DFT results

r²SCAN run on Be2AlF7 [P312] finished: heat of formation = -3.61 eV atom⁻¹
HSEsol run on KGeSb [R3m] finished: heat of formation = -0.29 eV atom⁻¹